Simulation summary

When La2AlSi2 in Immm is calculated with r2SCAN+SOC, the volume is 24 Å³/atom.
We ran r2SCAN on InGa2As3 in C2221 and found that its formation energy is -0.4 eV/atom.
When NbAu3 in P4/mmm is calculated with r2SCAN, the resistivity from phonons at 300 K (in the basal plane) is 11.36 μΩ cm, the resistivity from phonons at 300 K (along c) is 22.98 μΩ cm, the electron-phonon coupling constant λ is 0.410 and the electrons' mean free path at 300 K is 8.301 nm.
When RuO2 in Pa-3 is calculated with PET-OMAD-S (machine-learned potential) (remark: without LO-TO splitting), the highest zone-center phonon frequency is 618 cm-1. Experimentally, RuO2 (rutile, P42/mnm) has a highest zone-centre phonon of 716 cm⁻¹ (single crystal, B2g, highest of Raman-active modes only, Raman scattering).
We ran r2SCAN on In4Sn2TeS in I-4 and found that its calculated band gap is 0.0 eV.
We ran r2SCAN+D3(BJ)-ATM on KAlGeO4 in I-4 (constrained to the KAlSiO4 lattice) (remark: without LO-TO splitting) and found that its highest zone-center phonon frequency is 943 cm-1.
When Pb4CdSTe4 in R-3m (+0.8% biaxial strain in the (0001) plane) is calculated with HSE06, the calculated smallest direct gap is 1.064 eV, the energy relative to the unstrained cell is 0.863 meV/atom and the mean in-plane stress, positive in tension is 0.544 GPa.
We ran CAM-B3LYP on wurtzite ZnO in P63mc and found that its calculated band gap is 5.6 eV. In experiments on it, the band gap is 3.2 eV (bulk).
We ran r2SCAN on ZrPdAl2 in Cmcm and found that its density of states within about 0.2 eV of the Fermi level is 0.394 states/eV per atom.
When MgCdGe2P3As in P1 is calculated with GLLB-SC, the hole mass (harmonic mean over directions) is 0.272 m_e.
When ordered AlP0.5As0.5 in R3m is calculated with PET-MAD-S 1.6+D3(BJ) (machine-learned potential), the elastic constant C44 is 38.37 GPa, the Poisson's ratio (Hill average) is 0.257, the Vickers hardness (empirical estimate) is 6.606 GPa, the longitudinal speed of sound in a polycrystal is 6.566 km/s, the transverse speed of sound in a polycrystal is 3.755 km/s and the elastic Debye temperature is 447.5 K.
When half-Heusler HfPdSn in F-43m is calculated with HSE06, the calculated band gap is 0.6 eV.
We ran SOGGA on Ta2Sn in I4/mmm (remark: without LO-TO splitting) and found that its highest zone-center phonon frequency is 200 cm-1.
When RbKSb2S4 in C2 (+0.8% isotropic strain within the (001) plane) is calculated with r2SCAN, the calculated band gap is 1.9 eV.
When YInCO in P63mc is calculated with r2SCAN (remark: without LO-TO splitting), the highest zone-center phonon frequency is 578 cm-1.
We ran r2SCAN on 2H-TaS2 in P63/mmc (+1.5% uniaxial strain along [1-100]) and found that its density of states within about 0.2 eV of the Fermi level is 0.776 states/eV per atom.
We ran optB88-vdW on W2SnS4Se2 in P3m1 and found that its calculated band gap is 0.0 eV.
When ordered HgSe0.125Te0.875 in P-42m is calculated with PBEsol, the shear modulus (Hill average) is 13.92 GPa, the Young's modulus (Hill average) is 37.69 GPa, the elastic constant C11 is 53.55 GPa, the elastic constant C12 is 37.91 GPa, the elastic constant C13 is 37.86 GPa and the elastic constant C33 is 53.35 GPa.
When VCr in Pm-3m is calculated with PET-OMAD-S (machine-learned potential) (remark: without LO-TO splitting), the highest zone-center phonon frequency is 322 cm-1.
We ran PBEsol on Nb4Cr in I4/m and found that its density of states within about 0.2 eV of the Fermi level is 1.233 states/eV per atom, its shear modulus (Hill average) is 23.53 GPa, its Young's modulus (Hill average) is 67.82 GPa, its elastic constant C11 is 238.6 GPa, its elastic constant C12 is 178.1 GPa and its elastic constant C13 is 156.1 GPa.
We ran PET-OMat-S (machine-learned potential) on Ni2CuIn in I-4m2 and found that its elastic constant C44 is 61.11 GPa, its Poisson's ratio (Hill average) is 0.374, its longitudinal speed of sound in a polycrystal is 4.551 km/s, its transverse speed of sound in a polycrystal is 2.039 km/s and its elastic Debye temperature is 288.7 K.
When SrLaAgGe in F-43m is calculated with PBEsol, the longitudinal speed of sound in a polycrystal is 3.713 km/s, the transverse speed of sound in a polycrystal is 2.037 km/s and the elastic Debye temperature is 226.8 K.
We ran PBEsol+D3(BJ) on MgZn3SSe3 in P3m1 (remark: doubtful: it includes the strain energy of another functional's geometry) and found that its formation energy is -0.8 eV/atom.
When YW2Si2C in P4/mmm is calculated with r2SCAN, the volume is 16 Å³/atom.
We ran PET-MAD-S 1.6 (machine-learned potential) on GaAlBiSb in Cc and found that its bulk modulus is 47 GPa.
When LaY2LuO6 in P3m1 is calculated with WC, the formation energy is -3.6 eV/atom.
When HfW4Se10 in P-3m1 is calculated with r2SCAN, the density of states within about 0.4 eV of the Fermi level is 0.424 states/eV per atom.
When TiNbGa2As2 in P4mm is calculated with r2SCAN, the lowest optical phonon at the zone centre (negative if imaginary) is 85.80 cm⁻¹.
We ran PET-OMAD-S (machine-learned potential) on černýite (Cu2CdSnS4) (ε = +2.4% along [001], all other strain components zero) (remark: without LO-TO splitting) and found that its highest zone-center phonon frequency is 322 cm-1.
We ran PBEsol on stannite-type Cu2HgSnSe4 (shear strain of +1.5% between the [001] and [110] directions) and found that its lowest optical phonon at the zone centre (negative if imaginary) is 36.16 cm⁻¹.
We ran HSE06 on Sc2HfN in Immm (remark: without LO-TO splitting) and found that its highest zone-center phonon frequency is 510 cm-1.
When ScInAuAl in Pmmm is calculated with WC, the density of states within about 0.2 eV of the Fermi level is 0.449 states/eV per atom.